Calculated properties

| crystal | case | method | remark | result |
|---|---|---|---|---|
| Hf(HCl)(NH2)Cp2Cl adsorbed on Hf/N-terminated HfN(100) | - | RPBE//rev-vdW-DF2 | the same calculation in rev-vdW-DF2 missed its lab check; an adsorbate's ring lies on the surface, and has nearly left its metal; some starts fell apart, so it may be short-lived | formation energy with Hf(s), CH4(g), HCl(g), NH3(g) and H2(g) as reference species 9.50 eV |
| extra O atom at an interstitial site near the amorphous HfO2/amorphous InGaZn4O7 interface | 0.1 Å into the amorphous InGaZn4O7 from interface 2, bonded to 2 O at charge +2, bonded to 1 Ga + 1 Hf + 1 Zn at charge -2, Fermi level at the VBM of amorphous InGaZn4O7, against O2 molecules | HISS | one site in one model; not converged with the cell's size; not checked against measurements | E_f (q = -2) 5.19 eV |
| Sc on Hf's site near the interface of monoclinic HfO2(001) on amorphous SiO2 | 1.1 Å into the monoclinic HfO2 from interface 2, at a site bonded to 7 O, Fermi level at the VBM of monoclinic HfO2, against hcp Sc and hcp Hf | hybrid DFT (HSE06) | one site in one model; a hybrid's energy for a metal is a doubtful reference; not checked against measurements | E_f (q = +1) 1.43 eV; E_f (q = 0) 2.71 eV; E_f (q = -1) 3.98 eV |
| SiH3SiH2 adsorbed on Si-terminated IrSi(011) (axes b < a < c) precovered with 4.4 PF3 per nm² | simulation cell of 1.57 nm² in the surface plane | optB88-vdW//rev-vdW-DF2 | the same calculation in rev-vdW-DF2 missed its lab check on clean surfaces; the surface itself rearranges; a bond is so stretched that an adsorbate may be little more than its pieces | formation energy w.r.t. SiH4(g) + H2(g) -0.35 eV |
| Cl interstitial in low-density amorphous InGaZnO4 (4.75 g/cm³) | at a site where it rests at charge -1 as a chloride ion, with Cl bonded to Zn at 2.25 Å, Fermi level at the conduction band minimum, against ½Cl2 | DFT (r2SCAN) | a learned potential made the glass; not checked against measurements; one site in one model | E_f (q = -1) -2.01 eV |
| extra O atom at an interstitial site near the amorphous HfO2/amorphous InGaZnO4 interface | 1.1 Å into the amorphous InGaZnO4 from interface 1, bonded to 1 Hf + 1 O + 1 Zn at charge +2, bonded to 2 In + 1 Zn at charge -2, Fermi level at the VBM of amorphous InGaZnO4, against O2 molecules | DFT (r2SCAN) | one site in one model; includes a wider rearrangement of the stack; the defect moves or rebonds away from this site; not converged with the cell's size; not checked against measurements | E_f (q = +2) -0.16 eV; E_f (q = -1) 1.08 eV; E_f (q = -2) 1.87 eV |
| SiHI2* on Si-terminated CoSi2(111) at a preadsorbed EtCp coverage of 3.4 nm⁻² | simulation cell of 1.49 nm² in the surface plane | RPBE//rev-vdW-DF2 | the same calculation in rev-vdW-DF2 missed its lab check on clean surfaces; the layer has a lower arrangement that the search missed | reaction energy to form it from the gases HI, SiH4 and H2 -0.24 eV |
| acac adsorbed on Ir(100) | acac: acetylacetonate | r²SCAN+rVV10//rev-vdW-DF2 | the same calculation in rev-vdW-DF2 missed its lab check | reaction energy to form it from the gases CH4, H2O and H2 3.88 eV |